| Formula | System | Theory | Remark | Result |
|---|---|---|---|---|
| Ru(0001) with adsorbed CCHCHCHC(C)CHC | - | r²SCAN+rVV10//rev-vdW-DF2 | the same calculation in rev-vdW-DF2 missed its lab check | formation energy (against CH4(g) and H2(g)) 8.31 eV |
| Mo(110) with adsorbed CH2CCCCH | - | RPBE//rev-vdW-DF2 | the same calculation in rev-vdW-DF2 missed its lab check | formation energy (against CH4(g) and H2(g)) 5.94 eV |
| interstitial F in amorphous InGaZnO4 of low density (5.53 g/cm³) | at a site where it rests at charge -1 as a fluoride ion, with F bonded to Ga at 2.04 Å, In at 2.31 Å, Fermi level at the conduction band minimum, against ½F2 | HSE06 | a learned potential made the glass; not checked against measurements; one site in one model | formation energy (charge -1) -3.03 eV |